{"formula": "Cu2ZnGeSe2S2", "sg": "C2", "xc": "r2SCAN+rVV10", "mixing enthalpy with respect to I-42m Cu2ZnGeSe4 and I-42m Cu2ZnGeS4 [meV per atom]": 3.555}